DFT results

Within DFT-LDA, CsAgO2 (space group C2/c, No. 15) (at the lattice parameters of RbAgO2) is found to have a calculated bandgap of 0.97 eV.
Within TASK, RbK2ReO4 (space group I-4) (at 5 GPa) is found to have a calculated smallest direct gap of 3.064 eV.
Within r2SCAN meta-GGA, MoP2 (molybdenum diphosphide) (space group C2/m, No. 12) (external pressure of 3 GPa) (remark: without LO-TO splitting) is found to have a top zone-centre optical mode of 481 cm⁻¹.
In2S2Se (space group Cc, No. 9) was studied in HISS+SOC, where its calculated smallest direct gap equals 2.600 eV, its hole conductivity effective mass (directional harmonic mean) equals 0.708 m_e, its Voigt–Reuss–Hill shear modulus equals 14.15 GPa, its Young's modulus (Voigt–Reuss–Hill average) equals 34.84 GPa, its ν_H equals 0.231 and its v_L (polycrystal) equals 3.025 km s⁻¹.
NaMgAsO4 (space group I-4, No. 82) (external pressure of 5 GPa) was studied in HSE06 hybrid DFT, where its calculated bandgap equals 6.11 eV.
AlTe (aluminium monotelluride) (space group R3m, No. 160) (external pressure of 6 GPa) was studied in rev-vdW-DF2, where its calculated smallest direct gap equals 1.988 eV.
Within MACE-MPA-0 (machine-learned potential), MgHg4S3Te2 (space group R3m, No. 160) is found to have a formation energy of -0.27 eV/atom.
Y2ZnAl (space group Fm-3m, No. 225) was studied in r2SCAN meta-GGA, where its cell length a equals 7.183 Å, its volumetric mass density equals 4.841 g/cm3, its average distance from each atom to its closest neighbor equals 3.111 Å and its minimum distance from Zn to any other atom equals 3.111 Å.
Within r2SCAN meta-GGA, GaAl3N4 (space group P3m1, No. 156) (+0.75% [0001] uniaxial strain) is found to have a volume of 10.7 Å³ per atom.
Within HSE12s, Ti6Si2As (space group P-62m) is found to have a D(E) averaged from about 0.2 eV below to about 0.2 eV above E_F of 0.299 states/eV per atom.
Hf3Ti2In (space group Cmmm, No. 65) was studied in DFT (PBEsol), where its lowest Γ-point phonon frequency excluding acoustic modes (imaginary reported as negative) equals 97.63 cm⁻¹.
Within HSE06 hybrid DFT, Pt3Pd (space group Pm-3m, No. 221) (at the lattice parameters of Pt3Ag) (remark: doubtful) is found to have an average Fermi velocity of 3.546 10⁵ m/s.
AlBNAs (space group Pmm2, No. 25) was studied in DFT (PBEsol) (remark: without LO-TO splitting), where its top zone-centre optical mode equals 868 cm⁻¹.
Within GAM, Ca4N2ClI (space group R-3m, No. 166) (remark: without LO-TO splitting) is found to have a top zone-centre optical mode of 454 cm⁻¹.
Within r2SCAN+rVV10, AlBN2 (space group Cm, No. 8) ((100)-plane biaxial strain: -0.5%) is found to have a strain energy per atom of 0.902 meV per atom and a mean biaxial stress (tension positive) of -2.938 GPa.
Within DFT-LDA, Zr2VSi2Ge (space group Cmmm) is found to have a net magnetic moment μ of 0.06 μ_B/atom.